Computed values

Crystal  Space group  System  Theory  Remark  Result
RuY$_{6}$I$_{10}$  P$\bar{1}$, No. 2  neutral I self-interstitial (I$_{\mathrm{i}}$), 34-atom supercell, elemental reference states  MACE-MPA-0 (machine-learned potential)  -  energy of formation -0.60 eV
Ti$_{2}$ZrHf$_{6}$(10$\bar{1}$0) surface  P6/mmm, No. 191  16.8 Å thin film  r2SCAN meta-GGA  -  mean nearest-neighbour (NN) spacing 2.852 Å; film thickness measured between the outermost atomic centers 15.63 Å; shortest interatomic contact 2.567 Å
AlPtTa  F$\bar{4}$3m, No. 216  neutral Pt on the Ta site (PtTa), 24-atom host supercell  TASK  -  computed HOMO-LUMO energy gap ΔE$_{HL}$ 0.000 eV
TiMnInS$_{3}$  Cmcm, No. 63  neutral S on the Ti site (STi), 36-atom host supercell  HSE06 hybrid DFT  not the ground state; doubtful  total magnetization of the cell 25.97 μ_B; maximum spin magnetic moment on a single atom 4.309 μ_B